Calculated properties

We ran DFT (r2SCAN) on CaSnO3 (space group Cmcm) and found that its elastic tensor component C44 is 70.6 GPa, its elastic tensor component C55 is 52.6 GPa and its elastic tensor component C66 is 67.1 GPa.

When RbKS (space group Pnma) is calculated with r²SCAN+rVV10, the elastic tensor component C44 is 11.6 GPa, the elastic tensor component C55 is 10.9 GPa and the elastic tensor component C66 is 12.7 GPa.

When ScZr2ZnO (space group P4/mmm) is calculated with DFT (r2SCAN), the elastic tensor component C11 is 185 GPa, the elastic tensor component C12 is 127 GPa, the elastic tensor component C13 is 84.8 GPa, the elastic tensor component C33 is 213 GPa, the elastic tensor component C44 is 65.5 GPa and the elastic tensor component C66 is 7.8 GPa.

When ScAg2Zn2 (space group Cm) is calculated with DFT (r2SCAN), the elastic tensor component C44 is 12.9 GPa, the elastic tensor component C55 is 13.3 GPa, the elastic tensor component C66 is 42.8 GPa, the elastic tensor component C15 is 8.2 GPa, the elastic tensor component C25 is -9.4 GPa and the elastic tensor component C35 is 0.3 GPa.